Simulation summary

crystal  space group  case  functional  remark  result
TiO2 in the rutile structure with Al on 2 of the Ti sites and 1 O site left vacant in 16 formula units  -  lowest arrangement found, (110) film at -1% biaxial strain, space group Fmm2, the ideal rutile cell's axes a ≤ b  LDA  not checked against measurements; the rutile cell can't hold a distortion that may lower it; functionals disagree on how polar it is; for one orientation of the dopants; the cell is polar, so this may be a frozen ferroelectric's response; undoped rutile TiO2 comes out much too soft; includes local shifts around the defects  ionic polarization calculated from formal charges 6.3 μC cm⁻²
fluorinated wurtzite ZnO(0001), with 5.6 bridging F per nm²  -  etch step *ZnF2 + *O + HF(g) + H2O(g) → *ZnF2-F + *O-H + H2O(g) (HF splitting its H-F bond over ZnF2 and O, with H2O as the proton's relay), surface area of 1.08 nm² per cell  r²SCAN+rVV10  the polar slab has an unscreened field  transition-state Bader charge of the reacting Zn atom 1.41 e; transition-state Bader charge of the reacting F atom -0.78 e
lone copper adatom at a B step on Cu(111) whose edge has tungsten in every second site  -  -  transition-state theory on RPBE with PBEsol's prefactor  the same calculation in r2SCAN+rVV10 missed its lab check on barriers; the added element's arrangement is assumed  rate constant k(25 °C) per path for descent of the step by hopping 2.6e+10 s⁻¹; rate constant k(100 °C) per path for descent of the step by hopping 6.4e+10 s⁻¹
amorphous form of Ga2O3  -  O atom (neighbours Ga at 1.84 Å (which has 4 O), Ga at 1.96 Å (5 O), Ga at 2.04 Å (4 O); 2.48 Å from the defect) at an O vacancy (charge 0; the missing O was bonded to 3 Ga; nearest metals Ga at 1.4 Å, Ga at 1.6 Å, Ga at 2.1 Å, Ga at 3.0 Å and Ga at 3.4 Å), spectrum broadened by 1 eV, photon energies calibrated using the experimental ZnO peak  LAK with a full core hole on r²SCAN geometries  not checked against measurements; a learned potential made the glass  cross section at the 1st of 3 maxima in the O K-edge NEXAFS spectrum 1.18 Mb; absolute height of the 2nd of 3 peaks in the oxygen K-edge absorption spectrum 0.85 Mb; σ_abs at the 3rd of 3 O K-edge peaks 0.46 Mb
α-cristobalite SiO2(101) with 4.9 single silanols per nm²  -  reaction Zn-O-H* + Hf(NMe2)4 → Zn-O-Hf(NMe2)3* + HNMe2 (next cycle's ligand exchange; following O-H* + ZnMe2 → O-ZnMe* + CH4 and then O-ZnMe* + H2O → O-Zn(OH)* + CH4; the grafted Zn is bonded to one O and one OH of the surface), 1.63 nm² cell  r²SCAN+rVV10  -  transition-state Bader charge of the reacting O atom -1.31 e; transition-state Bader charge of the reacting H atom 0.57 e; transition-state Bader charge of the reacting Hf atom 2.47 e; transition-state Bader charge of the reacting N atom -1.25 e
β-Si3N4(0001) with 6.0 NH2 and 6.0 NH per nm²  -  reaction N-H* + HfCp(NMe2)3 → N-Hf(NMe2)3* + CpH (first ligand exchange), 1.50 nm² cell  r²SCAN+rVV10  -  R(H-C) in the transition-state geometry, new bond 1.39 angstrom; R(Hf-N) in the transition-state geometry, new bond 2.20 angstrom; d(N–H) at the TS (bond cleaved) 1.39 angstrom; length of the shortest of 5 scissile Hf–C bonds in the TS geometry 2.87 angstrom; TS bond length r(Hf–C), longest of 5 bonds broken in the reaction 4.18 angstrom; lower bound on the imaginary vibrational wavenumber of the transition state 1253 cm⁻¹
4H-SiC  P63mc  B on Si's site next to interstitial F, in its lowest form at each charge  r²SCAN  the pair may not be bound; not checked against measurements  V_rel (q = -2, EF = VBM) 3.4 Å³; relaxation volume in charge state -2 with the Fermi level at the conduction band minimum 2.7 Å³; formation energy shift per percent of tensile biaxial (001) strain, q = -2, at EF = EV -14 meV/%; strain sensitivity of the defect formation energy under [100] uniaxial tensile stress, signed minimum over orientations (q = -2, Fermi level at VBM) -7 meV/%; formation energy change per unit tensile strain under [100] uniaxial stress, highest value over orientations, q = -2, EF at the valence band maximum -5 meV/%
gaseous BCl2(NSi2H6)  -  name: dichloro(disilylamino)borane  B2GP-PLYP-D3(BJ)//ωB97X-D3(BJ)  -  first vertical ionization energy 10.51 eV
gaseous Sn(SH)2⁺  -  doublet, cation of: bis(sulfanyl)tin  ωB97X-D3(BJ)  -  center-to-ligand Sn-S separation 2.330 angstrom; bond angle ∠(S–Sn–S) 114 deg
tantalum at the coincidence-lattice interface between the (001) faces of Mo and TiN  -  A = 0.79 nm² per solute, coincidence lattice of 8:9 surface meshes, azimuthal rotation 45°, TiN strained by -0.7% and -0.7%  RPBE  the same calculation in r2SCAN missed its lab check; an idealized interface, with no sites tried inside the TiN  Rice-Wang change in work of separation per solute atom, solute on the TiN fracture surface (negative if embrittling) 4.98 eV
cubic cobalt monosilicide (CoSi)  P213  substrate-free layer, 1.1 nm thick, parallel to the (100) plane, 20 atomic layers, both surfaces Co/Si-terminated and cleaved 0.87 Å above the next Co/Si layer  RPBE on rescaled r²SCAN geometries  not checked against measurements  energy ΔE above the bulk crystalline phase (T = 0 K) 0.217 eV/atom; excess energy per unit nominal surface area at 0 K 1.75 J/m2
gas-phase dissociative ionization e⁻ + Me2CO → CH3C(O)CH2⁺ (rearranged) + H + 2 e⁻  -  parent molecule: acetone  CCSD(T)//ωB97X-D3(BJ)  -  reaction threshold energy from thermochemistry at 0 K 10.84 eV